First-principles data

| crystal | space group | case | theory | remark | result |
|---|---|---|---|---|---|
| the reaction Al(CH3)3I* + ScI2* → Al(CH3)2I* + Sc(CH3)I2* on Al/Sc-terminated Al3Sc(111) | - | - | harmonic transition-state theory on RPBE//rev-vdW-DF2 | an adsorbate has partly split; the saddle is only one stage's, and another may be higher; DFT didn't follow the whole path | log10 k_fwd (s⁻¹ per site, unit coverages) at 200 °C 8.1; log10 k_fwd (s⁻¹ per site, unit coverages) at 300 °C 8.9; log10 k_fwd (s⁻¹ per site, unit coverages) at 400 °C 9.4 |
| 3C-SiC | F-43m | Ca_C | r2SCAN with HSE06 band edges | - | (2+/+) double donor level above the valence band 1.55 eV; (2+/+) double donor level below the conduction band 0.67 eV |
| substitutional Co on the Ni site at the Σ5(310)[001] symmetric tilt grain boundary of CsCl-type NiAl | - | boundary loaded with 3.86 solute atoms per nm² | r2SCAN + Landauer transport | this method missed its lab check on pure metals' clean boundaries; the solute hardly binds there; the solute's site lies off the boundary plane; what a magnetic solute adds depends strongly on the functional; the functionals differ on the solute's moment; may not be converged | ΔRA relative to the clean boundary 0.23 fΩ m²; RA product 0.805 fΩ m²; average reflection probability R 44.6 %; area-normalised Landauer conductance, G/A 0.5542 ×10¹⁵ S/m² |
| C on Si's site near the interface of nitrided SiO2 on 4H-SiC(11-20) | - | 0.9 Å into the 4H-SiC from interface 2, at a site bonded to 1 C + 2 N + 1 O | HSE | one site in one model; one charge is only metastable; this method missed its lab check; includes rebonding | E_vert(-1 → 0) − EV in 4H-SiC 2.23 eV; Franck-Condon relaxation energy in charge state 0 after the vertical transition from -1 1.40 eV; mass-weighted distortion ΔQ (0/-1) 3.9 amu^½ Å |
| planar-constrained hexagonal h-ZnO with 25% of the cations replaced by Li and 25% by Sc | - | fully relaxed, single Zn24Li12Sc12O48 SQS | r2SCAN+rVV10 | not checked against measurements | total energy difference with respect to the wurtzite phase -1.5 meV per formula unit |
| the gas-phase dissociative electron attachment e⁻ + Rh(Me-amd)2 → Rh(Me-amd)⁻ + Me-amd | - | Me-amd: N,N'-dimethylacetamidinato | PBE0-D3(BJ)//ωB97X-D3(BJ) | not checked against measurements; a ground state's spin is unsure | 0 K thermochemical limit for the reaction 3.55 eV |
| β-Ga2O3 | C2/m | Ni_Ga, octahedral Ga site, charge -1, 2 unpaired electrons, no free-carrier scattering, 1e20 defects/cm³ | PBEsol (partly with r2SCAN force constants) + T-matrix and Boltzmann transport | the same calculation in r2SCAN missed its lab check on dopants that give free carriers; leaves out scattering by the defect's spin or reorientation | mean rate of pure mass-difference scattering of phonons by defects at 1.5 THz 0.012 ns⁻¹; mean rate of pure mass-difference scattering of phonons by defects at 2 THz 0.048 ns⁻¹; mean rate of pure mass-difference scattering of phonons by defects at 3 THz 0.22 ns⁻¹; mean rate of pure mass-difference scattering of phonons by defects at 4 THz 1.8 ns⁻¹; mean rate of pure mass-difference scattering of phonons by defects at 6 THz 2.1 ns⁻¹ |
| clean Ru(0001) | - | reaction SiH2(NEt2)2 → SiH(NEt2)2* + H* (SiH2(NEt2)2 = bis(diethylamino)silane), lateral cell area 1.57 nm², under 10 Pa of gas | transition-state theory on r2SCAN+rVV10 | this method missed its lab check on sticking probabilities; an upper limit; no saddle was found | log10 of net reaction events per site per second at 150 °C, disregarding competing reactions 4.3; log10 of net reaction events per site per second at 250 °C, disregarding competing reactions 4.2; log10 of net reaction events per site per second at 350 °C, disregarding competing reactions 4.2; log10 of net reaction events per site per second at 450 °C, disregarding competing reactions 4.2 |
| amorphous In-Ga-Zn-O (In:Ga:Zn = 3:1:2) | - | O atom (bonded to 2 In, 1 Ga and 1 Zn; 3.43 Å from the defect) at an O vacancy (charge 0; the missing O was bonded to 3 In; nearest metals In at 1.3 Å, In at 1.9 Å, In at 2.6 Å, In at 3.6 Å and Zn at 3.8 Å) | HSE06 on r2SCAN geometries | such values missed their lab check; a learned potential made the glass | ¹⁷O QCC (C_Q) -3.98 MHz |
| TiO2 in the rutile structure with Ga on 1 of the Ti sites and H on 1 of the interstitial sites in 8 formula units | - | most stable arrangement identified, P1 cell fully relaxed at 0 GPa | r2SCAN+rVV10 | not checked against measurements | oxygen character of the valence-band-edge states 0.97; proportion of the conduction band edge derived from titanium states 0.93; proportion of the conduction band edge derived from oxygen states 0.06 |
| a 3-atom Ir cluster on Ir(111) | - | lowest flat-lying form | r2SCAN+rVV10 | - | shortest Ir-Ir distance in the cluster 2.46 Å; nearest-neighbour distance to surface Ir 2.44 Å; qB(cluster) -0.21 e; net spin magnetization of the cluster by Hirshfeld partitioning 0.0 μB; binding energy of the cluster to the surface, relative to the free cluster in the same frozen geometry (positive if bound) 11.32 eV |
| gaseous MoBr2 | - | name: molybdenum dibromide | CCSD(T)//ωB97X-D3(BJ) | not checked against measurements | ionisation energy (vertical) 8.53 eV; IP_ad 8.42 eV; E(neutral) − E(anion) with both at the neutral equilibrium geometry 1.98 eV; adiabatic EA 2.68 eV; vertical detachment energy (VDE) of the anion 2.87 eV |
| vapor-phase SiH2Cl2 addition to WOF4 producing W(SiH2ClO)ClF4 | - | - | transition-state theory with Eckart tunneling on CCSD(T)//ωB97X-D3(BJ) | not checked against measurements; may be far slower at low pressure; its basis overbinds saddles with such heavy atoms, so the barrier is probably too low | log10 of the bimolecular rate constant in cm³/(molecule·s) at 100 °C (high-pressure limit) -27.9; log10 of the bimolecular rate constant in cm³/(molecule·s) at 200 °C (high-pressure limit) -25.1; log10 of the bimolecular rate constant in cm³/(molecule·s) at 300 °C (high-pressure limit) -23.3; log10 of the bimolecular rate constant in cm³/(molecule·s) at 400 °C (high-pressure limit) -22.0 |
| Σ83 (119)[1-10] symmetric tilt grain boundary in fcc Cu | - | - | r²SCAN | may depend on the cell's size | shortest Cu-Cu contact 2.39 Å |
| an isolated pair of neutral B and N atoms | - | lowest electronic state found, relative to the separate atoms | scalar-relativistic CCSD(T) | not checked against measurements | pair potential V(r) at r = 0.7 Å 36.07 eV; pair potential V(r) at r = 0.8 Å 17.27 eV; pair potential V(r) at r = 0.9 Å 6.455 eV; pair potential V(r) at r = 1 Å 0.483 eV |
| a free-standing (101) film of 8 cation layers cut from polar orthorhombic (Pca21) ZrO2 | - | polar axis c, with 1 × (O replaced by N on the positive face and H⁺ added on the negative face) per 37 Å² cell | one-shot HSE06 on r2SCAN+rVV10 orbitals and geometries | not checked against measurements; sensitive to the arrangement of H | ΔIP vs. bare film (bulk VBM reference, mean of both surfaces) -0.54 eV |
| reaction SO(OH)(g) + e⁻ → SO⁻(g) + OH(g) | - | - | r2SCAN-D4//ωB97X-D3(BJ) | not checked against measurements | 0 K thermochemical limit for the reaction 1.83 eV |
| hydrogenated a-C containing 36 atom % H (C96H54 supercell) | - | one H2O molecule, passing through the 17-membered carbon ring at one cell's bottleneck, centered 1.56 Å from the nearest atom of the glass before gas insertion, closest approach O to H 1.92 Å | rev-vdW-DF2 on r2SCAN+rVV10 geometries | not checked against measurements; the glass is a bond-switching model; for the intact gas, which may also react with the glass | bottleneck energy of the easiest permeation path through the glass, relative to the permeant in vacuum 1.15 eV; migration barrier from the lowest-energy site to the highest saddle point on the most favorable path through the glass 1.61 eV |
| germanium dangling bond with two Ge neighbors and one O neighbor, near the interface between Ge(001) and GeO2 | - | 0.9 Å into the Ge from interface 1, total charge 0, reaction: Ge-H + H2O → Ge-OH + H2 | HSE | one path at one site in one model; an end point may not be fully relaxed; more than one step, with one saddle converged; not checked against measurements | TS energy vs. isolated neutral passivated site + H2O(g) 1.48 eV |
| pair of neutral Cl and Rb atoms in vacuum | - | lowest state identified, spin-unrestricted SCF | scalar-relativistic r2SCAN | - | mean-square total spin ⟨S²⟩ at a distance of 0.5 Å 2.01; mean-square total spin ⟨S²⟩ at a distance of 0.6 Å 2.01; mean-square total spin ⟨S²⟩ at a distance of 0.7 Å 2.00; mean-square total spin ⟨S²⟩ at a distance of 0.8 Å 2.00; mean-square total spin ⟨S²⟩ at a distance of 0.9 Å 2.00; mean-square total spin ⟨S²⟩ at a distance of 1 Å 2.00 |
| gaseous CoCl(CO)⁺ | - | quartet, cation of: carbonylchlorocobalt | ωB97X-D3(BJ) | - | net atomic charge of cobalt in the Hirshfeld scheme 0.72 e; net atomic charge of chlorine in the Hirshfeld scheme -0.05 e; CO ligand charge (Hirshfeld) 0.33 e; Co Hirshfeld spin population 2.71; Cl Hirshfeld spin population 0.26; spin population (Hirshfeld) of coordinated CO 0.03 |
| chlorine-terminated Si(001)-2×1 surface | - | neutral N atom on Si's site, A = 2.36 nm² per surface cell | r2SCAN+rVV10 | - | mean length of the N atom's bonds to the host (in the ninth atomic layer) 1.85 Å; mean length of the N atom's bonds to the host (in the top atomic layer, without that site's Cl) 1.81 Å |
| the reaction RhH(PF3)4* → RhH(PF3)3* + PF3* on Rh(111) | - | - | r2SCAN+rVV10//rev-vdW-DF2 | this method puts whole depositions too far uphill; an adsorbed state has a lower form, perhaps behind a barrier; the slab's lower magnetic state isn't used | energy change of the surface reaction, each species adsorbed on its own -2.27 eV |
| surface reaction CH3O* → CH3* + O* on the Si-terminated PtSi(011) surface (axes b < a < c) | - | - | RPBE//rev-vdW-DF2 | not checked against measurements; the surface itself rearranges | energy change of the surface reaction, each species adsorbed on its own -0.51 eV |